Within PBEsol on HSE06 geometries, Ag on the Si site in beta-silicon nitride (charge 0, spin 3/2, about Cs symmetry) is found to have a N↑ − N↓ summed over all Ag atoms of 0.68 electrons, a N↑ − N↓ summed over all N atoms of 2.21 electrons and a N↑ − N↓ summed over all Si atoms of 0.12 electrons.
Within r2SCAN on HSE06 geometries, Ag on the Ti site in tetragonal strontium titanate [I4/mcm, tetragonal] (charge -1, spin 1, about C1 symmetry) (remark: some of the distortion may be the host's own) is found to have a N↑ − N↓ summed over all Ag atoms of 0.82 electrons, a N↑ − N↓ summed over all O atoms of 1.06 electrons, a N↑ − N↓ summed over all Sr atoms of -0.02 electrons and a N↑ − N↓ summed over all Ti atoms of 0.14 electrons.
An Ag–Li defect pair (Ag(Zn)–Li(Zn)) in B4 zinc oxide (charge -1, spin 1/2, about Cs symmetry) was studied in DD-PBE0 on HSE06 geometries, where its N↑ − N↓ summed over all Ag atoms equals 0.43 electrons, its N↑ − N↓ summed over all Li atoms equals 0.00 electrons, its N↑ − N↓ summed over all O atoms equals 0.55 electrons and its N↑ − N↓ summed over all Zn atoms equals 0.01 electrons.